First-principles data

According to r2SCAN, a (021)-oriented orthorhombic Fe2CrP3 surface in Pnma has a γ_surf of 1.7 J/m^2. According to r2SCAN+rVV10, a (10-14)-oriented rhombohedral Ag2TlIO6 surface in R-3 has a γ_surf of 0.9 J/m^2. According to r2SCAN, a (211)-oriented cubic Cu4MgSc surface in F-43m has a γ_surf of 1.6 J/m^2. According to r2SCAN, the (110) surface of VRh in I41/amd has a γ_surf of 2.5 J/m^2. At the r2SCAN level, the (100) surface of NaLiHgO2 in P4/nmm shows a γ_surf of 0.5 J/m^2. At the r2SCAN+rVV10 level, a (0001)-oriented trigonal Hg4Po3Te surface in P3121 shows a γ_surf of 0.3 J/m^2. At the r2SCAN level, a (13-1)-oriented monoclinic copper germanium sulfide surface (remark: may be polar) shows a γ_surf of 0.5 J/m^2. At the r2SCAN level, a (210)-oriented monoclinic Tc4MoLa5LiKO18 surface in Pc shows a γ_surf of 1.3 J/m^2.